When the neutral N interstitial in tetragonal AgAu5 (#123) (Ag-rich limit, 24-atom supercell) is calculated with MACE-MPA-0 (machine-learned potential), the defect formation energy is 3.79 eV.
We ran SevenNet-0 (machine-learned potential) on rhombohedral Ni3Sn4 (#166) and found that its formation energy from the elements is -0.21 eV per atom. In experiments on Ni3Sn4 (phase not stated), the formation enthalpy is -168 kJ/mol, or -0.249 eV/atom (298 K, nominal composition Ni0.42Sn0.58, tin solution calorimetry).
When a neutral La monovacancy in tetragonal BCo2LaP (#107) (25-site supercell) is calculated with OFR2, the density of states within about 0.4 eV of the Fermi energy is 0.590 states/eV per atom.
We ran r2SCAN on L12 Pd3Ti (#221) (remark: doubtful: the average over energy may be far from the value at the Fermi level itself, and can even change the other way) and found that its density of states within about 0.4 eV of the Fermi energy is 0.809 states/eV per atom.
When rhombohedral AlCu3Ni (#160) is calculated with EAM (force field) (remark: without LO-TO splitting), the highest-frequency Γ mode without LO–TO splitting is 272 1/cm.
We ran DD-r²SCANH on triclinic HInTe (#1) and found that its theoretical largest Eg near the Fermi energy is 2.454 eV and its theoretical highest occupied to lowest unoccupied eigenvalue gap is 2.454 eV.
We ran PBE0 on Ga replacing Si in rhombohedral silica (#148) (on 1 of 12 sublattice sites) and found that its theoretical largest Eg near the Fermi energy is 5.325 eV, its theoretical highest occupied to lowest unoccupied eigenvalue gap is 2.508 eV, its net spin magnetic moment per cell is 1 μB and its largest on-site spin moment is 0.472 μB. In the lab, undoped SiO2 (phase not stated) shows a band gap of 9.0 eV (indirect).
When monoclinic BiInS2Te (#6) is calculated with LDA (remark: doubtful), the electron effective mass is 0.28 m_e.
When monoclinic Au2Ge4Mg3 (#12) is calculated with HSE06, the formation energy from the elements is -0.15 eV per atom.
We ran r2SCAN on a (11-20) thin film of Mg2Pd3Sb (around 9 Å in thickness, indices relative to the ordered structure's axes, outermost Mg exchanged for Li) and found that its density of states within about 0.2 eV of the Fermi energy is 0.367 states/eV per atom.
When triclinic Ag2Al2S2SeTe (#1) is calculated with HSE06, the formation energy from the elements is -0.75 eV per atom.
We ran OFR2 on substitutional Ta (site 1 of 2) in monoclinic titanium (#12) (on 1 of 36 sublattice sites) (remark: doubtful: it includes the strain energy of another functional's geometry) and found that its ΔE_sub is 0.21 eV.
We ran PBEsol on orthorhombic Se2Te3Zn5 (#44) and found that its polycrystalline transverse sound velocity is 2.138 km/s and its elastic Debye temperature θD is 241.2 K.
When the neutral N interstitial in hexagonal BCaPt3 (#187) (30-site supercell) is calculated with r²SCAN+SOC, the density of states within about 0.4 eV of the Fermi energy is 0.297 states/eV per atom.
When monoclinic HfOZr2 (#15) is calculated with PBEsol, the formation energy from the elements is -1.48 eV per atom.
We ran r²SCAN+rVV10 on trigonal Mo3Nb4Ru2 (#164) (remark: doubtful: it includes the strain energy of another functional's geometry) and found that its formation energy from the elements is -0.19 eV per atom.